When interstitial H in orthorhombic Hf1 O2 in Pca2_1 (charge -1, C1 symmetry, local vibrational mode: the highest of 3) is calculated with HSE06 at r2SCAN's lattice, the harmonic wavenumber for a supercell of 96 lattice sites with single-k-point sampling is 1589 1/cm. When the band of the Si-H stretch of SiH bonded to three Si (5 modes per cell) at the reacting site before the step Si-H* + Hf(NEtMe)4 → Si-Hf(NEtMe)3* + HNEtMe on H/Si(111) at 1 ML coverage (one H atop each surface Si) (cell area 1.2 nm²) is calculated with DFT (PBEsol), the harmonic vibrational frequency (intensity-weighted average) is 2090 1/cm. When the C–P complex (C_Si–P_Si) in beta-Si3N4 (charge -1, C1 symmetry, local vibrational mode: the 2nd highest of 5, mainly a stretch of N-C, in a phonon gap) is calculated with DFT (r2SCAN) (remark: its lab check passed, but had no case like this), the ω_harm is 832 1/cm, the vibrational frequency in the harmonic approximation with the defect's C labelled as ¹³C rather than ¹²C is 829 1/cm and the ν̃_harm (¹⁴N → ¹⁵N at an N 1.53 Å from the defect C) is 825 1/cm. When the band of the O-H stretch of OH bonded to two Al (one mode per cell) at the reacting site after the step O-H* + MoOCl4 → O-MoOCl3* + HCl on hydroxylated α-Al2O3(0001), with 15.3 bridging OH per nm² (1.4 nm² cell) is calculated with DFT (PBEsol) (remark: such values missed their lab check in r2SCAN+rVV10; the product may have lower forms), the harmonic vibrational wavenumber ν̃ is 3722 1/cm. When a vacancy of Al next to interstitial H in wurtzite AlN in P63mc (charge 0, Cs symmetry, local vibrational mode: the 3rd highest of 3, a bend or wag of H across its bond to N) is calculated with HSE06 at r2SCAN's lattice (remark: the ground state's spin is unsure), the ω_harm is 954 1/cm. We ran HSE06 at r2SCAN's lattice on the B–F complex (B_Ga–F_N) in Ga1 N1 (charge +2, Cs symmetry, local vibrational mode: the 2nd highest of 9) and found that its ω_harm is 941 1/cm. When the B–Mg complex (B_Si–Mg_Si) in low quartz (SiO2) (charge -1, C1 symmetry, local vibrational mode: the 4th highest of 4, in a phonon gap) is calculated with DFT (r2SCAN) (remark: its lab check passed, but had no case like this; may lie within the host's longitudinal optical band), the ω_harm is 895 1/cm and the harmonic vibrational frequency with the defect's ¹¹B replaced by ¹⁰B is 901 1/cm. When gaseous Zn(NH2) (name: amidozinc) is calculated with ωB97X-D3(BJ), the harmonic vibrational wavenumber (mode 1 of 6, in increasing order) is 451 1/cm, the harmonic vibrational wavenumber (mode 2 of 6, in increasing order) is 592 1/cm, the harmonic vibrational wavenumber (mode 3 of 6, in increasing order) is 696 1/cm, the harmonic vibrational wavenumber (mode 4 of 6, in increasing order) is 1552 1/cm, the harmonic vibrational wavenumber (mode 5 of 6, in increasing order) is 3523 1/cm and the harmonic vibrational wavenumber (mode 6 of 6, in increasing order) is 3615 1/cm.